First-principles data

* CaTa2O6 in P4/mmm: r²SCAN calculated band gap 2.56 eV [lab value: CaTa2O6 (phase not stated): band gap = 4.0 eV]
* Mn4CoPtNi4 in #83: PBEsol (remark: not the ground state) a 5.731 Å, length of lattice vector c 3.537 Å, density 10.13 g/cc, nearest-neighbor distance averaged over all atoms 2.443 Å, minimum first-shell distance around Co 2.416 Å, longest Co–X distance (X = first-shell neighbor) 2.509 Å
* Ti6CoPt in #139, -2% isotropic strain within the (001) plane: r²SCAN (001) out-of-plane strain 2.786 %
* K2ZrTaN6 in P4/mmm, P4/mmm order with 33% unlike pairs: optB88-vdW (remark: doubtful: it includes the strain energy of another functional's geometry) energy relative to the Fm-3m ordering 25.50 meV/atom
* Cu3AgZn2Si2S8 in C2: HSE06 calculated minimum direct energy gap 2.463 eV
* Sc2OsCu in P4/mmm: PET-OMat-S (machine-learned potential) G_Hill 53.04 GPa, E_VRH 136.8 GPa, stiffness matrix element C11 204.7 GPa, stiffness matrix element C12 63.89 GPa, stiffness matrix element C13 77.60 GPa, stiffness matrix element C33 140.3 GPa
* Sr2CaSnO in #123: BLYP cell volume per atom 27.1 Å³ per atom
* HfWB2 in #38: LDA (remark: doubtful) Fermi velocity averaged over the Fermi surface 4.783 10⁵ m/s
* Ag5FCl4 in #139, +2.4% isotropic strain within the (001) plane: GFN1-xTB (tight binding) E_strained − E_unstrained 6.469 meV/atom, average in-plane stress (σxx + σyy)/2 (tensile > 0) 1.843 GPa
* B1 AlN, +0.75% [001] uniaxial strain: PBEsol electron band mass 0.39 mₑ
* RuCo2NiGe2 in P3m1, on the lattice of RuCo2NiSi2: PBEsol+DMFT calculated band gap 0.00 eV
* WMo2Se2Te4 in #156: HSE06 calculated minimum direct energy gap 0.917 eV